Computed values

When [Fe(CH3N5)(OH)2(H2O)3]⁺ in aqueous solution (octahedral, sextet, ligand bound by 1 ring N, protonated at ring N; ligand, in any protonation state: 5-aminotetrazolate) is calculated with B3LYP-D4/C-PCM with 12 explicit outer waters, the mean iron–ring nitrogen bond length is 2.134 Å, the ⟨r(Fe–O_OH)⟩ is 1.923 Å, the average Fe–OH₂ bond length is 2.152 Å, the no. of H-bonds donated to outer H₂O is 7 and the number of solute–outer water hydrogen bonds with the solute as acceptor is 4.
When a complex of a sodium-on-zinc substitution and an interstitial hydrogen atom in zincite (zinc(II) oxide) (charge 0, Cs symmetry, local vibrational mode: the 2nd highest of 4, a bend or wag of H across its bond to O) is calculated with PBEsol at r2SCAN's lattice, the harmonic wavenumber is 854 cm⁻¹.
We ran PBE0-D3(BJ) on the gas-phase reaction SiMe3(NiPr2) → SiMe3(NHiPr) + propene (remark: not checked against measurements) and found that its reaction enthalpy ΔH_r at T = 298 K is 62.1 kJ/mol and its molar reaction entropy Δ_rS_m at 298 K and 1 bar is 201 J/(mol K).
We ran r²SCAN on a Zn atom (bonded to 4 O; 2.47 Å from the defect) at an O vacancy holding two H (charge +2; as one H on metal and a hydroxyl; the missing O was bonded to 2 In and 2 Zn; nearest metals Zn at 2.0 Å, In at 2.1 Å, In at 2.6 Å, Zn at 3.0 Å and Zn at 3.0 Å) in amorphous InZnO_x (In/Zn = 1/2) (remark: such values missed their lab check; a learned potential made the glass) and found that its ⁶⁷Zn quadrupole coupling C_Q (eQV_zz/h) is 33.9 MHz and its EFG asymmetry parameter η is 0.36.
We ran dielectric-dependent range-separated hybrid r2SCAN on C_S in a puckered GeS single layer without substrate (remark: such values missed their lab check) and found that its trap level E_t − E_v (1+/0) is 0.47 eV, its trap depth E_c − E_t (1+/0) is 2.99 eV, its Fermi-level position of the +1/0 charge-state transition, with the vacuum level as zero is -5.67 eV, its trap level E_t − E_v (0/1-) is 2.00 eV, its trap depth E_c − E_t (0/1-) is 1.46 eV and its Fermi-level position of the 0/-1 charge-state transition, with the vacuum level as zero is -4.14 eV.
When an O atom (bonded to 1 In, 1 Ga and 2 Zn; 2.76 Å from the defect) at an O vacancy (charge +2; the missing O was bonded to 1 In, 2 Ga and 1 Zn; nearest metals In at 2.3 Å, Zn at 2.3 Å, Ga at 2.4 Å, Ga at 2.7 Å and Ga at 2.9 Å) in InGaZnO4 in the amorphous state is calculated with r²SCAN (remark: such values missed their lab check; a learned potential made the glass; includes a lasting rearrangement of the glass), the nuclear quadrupole coupling constant C_Q of ¹⁷O is 1.45 MHz and the EFG asymmetry parameter η is 0.85.
When a surface Zr atom (bonded to 6 O, and to O of the adsorbate; 1.6 Å below the adsorbate-free surface's top heavy atom; one of 2 alike) beside intact adsorbed HCOOH on hydroxylated monoclinic ZrO2(-111) surface (4.5 bridging OH/nm²) (adsorption density 0.75 nm⁻²) is calculated with r2SCAN ΔSCF on r2SCAN+rVV10 geometries (remark: its lab check passed, but had no case like this; at best metastable, as a reacted form is lower; a bond of the surface opens; less sure for a transition metal in a compound), the ΔE_B(Zr 3d5/2) relative to the substrate line is 0.21 eV, the initial-state contribution to the substrate-referenced zirconium 3d5/2 binding-energy shift is 0.11 eV and the final-state relaxation term in BE(Zr 3d5/2) − BE(substrate Zr 3d5/2) is 0.10 eV.
We ran r2SCAN+rVV10 on a ferroelectric Pca2_1 Hf0.5Zr0.5O2(001) film sandwiched between Mo(110) electrodes under short-circuit conditions (8 cation planes thick, ordered alloy, bcc Mo strained to fit the film, single domain, polarization counted from cubic fluorite, with Si in place of all the outermost cations at its top interface, polarized toward the top interface, planes counted from the interface that the polarization points away from) (remark: not checked against measurements; an interface reacted) and found that its DOS at the Fermi level in cation layer 1 is 0.094 per eV per cation, its DOS at the Fermi level in cation layer 2 is 0.0061 per eV per cation, its DOS at the Fermi level in cation layer 3 is 0.00036 per eV per cation, its DOS at the Fermi level in cation layer 4 is 3.6e-05 per eV per cation, its DOS at the Fermi level in cation layer 5 is 0.00010 per eV per cation and its DOS at the Fermi level in cation layer 6 is 0.00099 per eV per cation.
When Fe replacing Al at the 180° (21-30) DW in wurtzite-phase AlN (array of kinks spaced 2.5 cells apart on an IDB*, wall moves as the kinks move, defect of charge 0, wall area 82 Å²/defect) is calculated with HSE06 on r2SCAN+rVV10 geometries (remark: not checked against measurements), the energy barrier for the domain wall to step through the defect in the easier direction is 0.939 eV, the energy barrier for the domain wall to step through the defect in the harder direction is 0.941 eV, the maximum cumulative energy rise as the domain wall passes the defect, easier direction is 1.076 eV, the overall energy barrier for the domain wall to pass the defect, harder direction is 1.090 eV and the domain-wall motion barrier without the defect, for the same wall area is 1.011 eV.
We ran r2SCAN+rVV10 on the reaction Ru(EtCp)(dmpd) → Ru(dmpd)* + EtCp* (Ru(EtCp)(dmpd) = (2,4-dimethylpentadienyl)(ethylcyclopentadienyl)ruthenium) on bare Mo(110) surface (1.12 nm² surface unit cell) and found that its Ru-C interatomic distance at the TS geometry (min. of 5 bonds broken in the reaction) is 2.24 Å, its longest ruthenium–carbon distance in the transition state among the 5 such bonds broken in the reaction is 3.85 Å and its lower limit of the transition-state imaginary frequency is 32 cm⁻¹.
We ran PBE0-D3(BJ) on the gas-phase reaction Sn(dmap)2 + H2O → Sn(OH)(dmap) + Hdmap (dmap: 1-dimethylamino-2-propoxo) (remark: not checked against measurements; the saddle lies below the separated products; the barrier from the reactants' complex may be much higher) and found that its one-step enthalpic barrier at 298 K, measured from the isolated reactants is 29.4 kJ/mol and its entropy of activation at 298 K and 1 bar (elementary step, from separated reactants) is -156 J/(mol K).
We ran r2SCAN + a Boltzmann size-effect model on Ni5Al3 in Cmmm (top-surface normal (100), J in the surface plane, J ⊥ [001], single crystal, p = 0, b > a setting) (remark: not checked against measurements; its bulk resistivity comes from a calculation that missed its lab check) and found that its thin-film resistivity at 295 K and 5 nm thickness is 41.8 uOhm cm, its thin-film resistivity at 295 K and 10 nm thickness is 30.8 uOhm cm and its thin-film resistivity at 295 K and 20 nm thickness is 24.6 uOhm cm.
When the reaction O-[C4H12NSi]* + MoO2Br2 → O-MoOBr2(O[C4H12NSi])* at a full inhibitor layer of bis(dimethylamino)dimethylsilane (bound by SiMe2(NMe2)2 + H* → SiC4H12N* + C2H7N; 2.1 per nm²), less one molecule per cell, on amorphous SiO2 film surface with an areal OH density of 4.1/nm² (1.45 nm² surface unit cell, gas-phase pressure of 10 Pa) is calculated with transition-state theory on r2SCAN+rVV10 (remark: not checked against measurements; an unconfirmed saddle; one patch of a glass that a learned potential made; the reference layer relaxed to a lower form; the slab has a lower form; with estimated vibrations), the base-10 logarithm of the Arrhenius A factor for reaction from the adsorbed precursor state in s⁻¹ at 400 °C is 13.2 and the log10 of the forward rate constant from the adsorbed state (s⁻¹) at 400 °C is 0.5.
We ran PBE0-D3(BJ)//ωB97X-D3(BJ) on the gas-phase ion-pair formation e⁻ + Co(SiCl3) → Co⁺ + SiCl3⁻ + e⁻ (remark: not checked against measurements) and found that its thermochemical threshold at 0 K is 7.42 eV.
When the aqueous cleavage of the Si-O bond of SiF3-OSO2OH (a cluster model of SiO2 in sulfuric acid) by F⁻ (associative pathway, 3 additional explicit waters, etchant concentration 1 mol/L) is calculated with LC-ωPBE-D3(BJ)/SMD//B3LYP-D4 (remark: this method missed its lab check), the Gibbs free energy barrier at 25 °C (largest rise from the reactants or any preceding minimum) is 25.3 kJ/mol and the per-bond log10 TST rate (rate in s⁻¹) for 1 M etchant at T = 25 °C is 8.4.
We ran harmonic transition-state theory on optB88-vdW//rev-vdW-DF2 on SiH2OCH3* → CH3O* + SiH2* on Si-terminated TaSi2(10-12) (remark: the same calculation in rev-vdW-DF2 missed its lab check on barriers; the surface itself rearranges) and found that its base-10 logarithm of the forward reaction rate constant in s⁻¹ at 200 °C is 10.3, its base-10 logarithm of the forward reaction rate constant in s⁻¹ at 300 °C is 10.8 and its base-10 logarithm of the forward reaction rate constant in s⁻¹ at 400 °C is 11.1.
When the reaction Ru(acac)2(CO)2* → Ru(acac)2(CO)* + CO* on Ru/Si-terminated CsCl-type RuSi(110) (acac: acetylacetonate) is calculated with r2SCAN+rVV10//rev-vdW-DF2 (remark: this method puts whole depositions too far uphill), the energy of reaction with all species adsorbed separately is -1.53 eV.
We ran r2SCAN with a full core hole on an O atom (neighbours Ga at 1.82 Å (which has 4 O), Zn at 2.01 Å (5 O), In at 2.03 Å (5 O)) in amorphous In-Ga-Zn-O (In:Ga:Zn = 4:2:3) (pristine structure from quench run 4, 1 eV line broadening, absolute energy scale set by the measured peak of ZnO) (remark: not checked against measurements; a learned potential made the glass) and found that its σ_peak (O K-edge absorption, 1st of 2 peaks) is 1.09 Mb and its O K-edge absorption cross section at the 2nd of 2 peaks is 0.50 Mb.
We ran LAK on r2SCAN geometries on a Ga atom (with a share of the trapped electrons; neighbours O at 1.87, 1.87 and 1.88 Å; nearest metal Ga at 2.36 Å; 4.85 Å from the defect) at an O vacancy holding one H (charge -1; as H on metal; the missing O was bonded to 3 Ga; nearest metals Ga at 1.6 Å, Ga at 1.9 Å, Ga at 2.4 Å, Ga at 3.2 Å and Ga at 3.5 Å) in Ga2O3 in the amorphous state (remark: such values missed their lab check; a learned potential made the glass; metals trap two of the electrons, and in HSE06 such forms are almost never as stable as charge +1) and found that its ⁷¹Ga quadrupolar coupling constant C_Q is -27.7 MHz and its EFG asymmetry parameter η is 0.26.
We ran r²SCAN on an O atom (bonded to 4 In; 3.51 Å from the defect) at an O vacancy (charge +2; the missing O was bonded to 4 In; nearest metals In at 2.1 Å, In at 2.2 Å, In at 2.4 Å, In at 2.8 Å and In at 3.6 Å) in amorphous InZnO_x (In/Zn = 5/1) (remark: not checked against measurements; a learned potential made the glass; without the cell's charged background, about 0.2 eV higher per unit of positive charge; with the core hole its sign may differ) and found that its ΔE_B(O 1s, initial state) with respect to the pristine-film O average is -0.10 eV and its change in the atom's initial-state O 1s binding energy on introducing the defect is 0.03 eV.
When an O atom (bonded to 1 Ga at 1.86 Å and 2 In at 2.15 to 2.34 Å; 2.8 Å from the defect's centre; 1.6 Å into the amorphous InGaZnO4 from the interface) at an O vacancy with added H (charge +1; 0.4 Å into the amorphous SiO2 from the interface) in a stack of a-SiO2-coated a-InGaZnO4 is calculated with r2SCAN ΔSCF on HSE06 geometries (remark: atoms' shifts narrowly missed their lab check; one small model of the interface), the change in the same atom's O 1s binding energy on introducing the defect is 0.50 eV.
When a trivalent silicon defect bonded to three carbon atoms near the interface of SiO2 on the polar faces of 4H-SiC (0.8 Å into the 4H-SiC from interface 1, the Si face, (0001), of 4H-SiC against SiO2, total charge 0, reaction: Si• + NH3 → Si-NH2 + H) is calculated with r2SCAN+rVV10 (remark: one path at one site in one model; an end point may not be fully relaxed; the path dips below its start; not checked against measurements), the formation energy of the initial state from the neutral dangling bond and gas-phase NH3 is -0.14 eV.
When the ligand transfer F* + GaCl3 → Cl* + GaFCl2, which hands Cl to a top Al atom (originally bonded to 5 F) on α-AlF3(01-12) at its fivefold site (1.92 nm² cell) is calculated with r2SCAN+rVV10, the zero-point energy correction to the pre-reaction adsorption energy is 0.05 eV.
We ran TASK on r2SCAN geometries on InP (space group F-43m) doped with 7.3×10²⁰ cm⁻³ Mg occupying 3.7% of the In sublattice (ordered doping with neutral centers, lattice parameters constrained to undoped r2SCAN+rVV10 values, excluding spin-orbit coupling) (remark: the same calculation in HSE06 missed its lab check) and found that its calculated shift in bandgap energy from the undoped to the doped crystal (host-like band edges) is 0.044 eV.